First-principles data

DFT-r2SCAN run on AgHoS2 [P4_12_12] (remark: 4f levels left out) finished: energy above the convex hull = 0.0 meV per atom, mass density = 6.26 g/cm³
r2SCAN+rVV10 run on KCuPuTeS2 [P21/m] finished: N(EF) with SOC = 0.48 per eV per atom
DFT-r2SCAN run on Co3VSe2S2 [Cmm2] finished: stiffness coefficient c44 = 19.6 GPa, stiffness coefficient c55 = 14.5 GPa, stiffness coefficient c66 = 31.4 GPa
DFT-r2SCAN run on SnSbF5 [Cc] finished: E_form = -2.42 eV atom⁻¹